First-principles data

formula; space group; system; theory; remark; result
amorphous phase of Ru35Ta65; -; melt-quenched; r²SCAN on PBEsol geometries; a learned potential made the glass; "approximate Ru contribution to the projected density of states at the Fermi level 35 %; approximate Ta contribution to the projected density of states at the Fermi level 65 %"
Al2Pt; Fm-3m; anti-site disordering, long-range order parameter 0.00, where 1 is ordered and 0 random; r²SCAN on PBEsol geometries; "the lattice partly rebuilt itself on relaxing; a cell changed shape, which a film might not allow"; "approximate Al share of the projected DOS at the Fermi level 30 %; approximate Pt share of the projected DOS at the Fermi level 70 %"
Mo; Im-3m; randomly distributed Ni_Mo substitutional defects, 12.0 per 100 lattice sites; r²SCAN on PBEsol geometries; -; "approximate Mo share of the projected DOS at the Fermi level 80 %; approximate Ni share of the projected DOS at the Fermi level 20 %"
CoSi2; Fm-3m; randomly distributed Ir_Co substitutional defects, 2.9 per 100 lattice sites, or 9% of the Co sites; r²SCAN on PBEsol geometries; -; "approximate Co share of the projected DOS at the Fermi level 73 %; approximate Si share of the projected DOS at the Fermi level 22 %; approximate Ir share of the projected DOS at the Fermi level 6 %"